Formula & Space group & Theory & Result \\
\hline
InAl$_{2}$P$_{2}$As & Cm & DFT-LDA & harmonic mean of the directional hole effective masses 0.252 m₀ \\
MgCd$_{3}$Zn$_{2}$Te$_{2}$S$_{4}$ & Cm & r²SCAN & harmonic mean of the directional hole effective masses 0.416 m₀; ΔE$_{mix}$ vs. Cm MgCd$_{3}$Zn$_{2}$S$_{6}$ and Cm MgCd$_{3}$Zn$_{2}$Te$_{6}$ 30.03 meV/atom \\